Computed values

We ran PBEsol+U+V (U and V by linear response) on CaFeLaO6Ta (Pc, monoclinic) (element: Fe) and found that its maximum local magnetic moment (PBEsol+U+V) is 3.43 Bohr magnetons.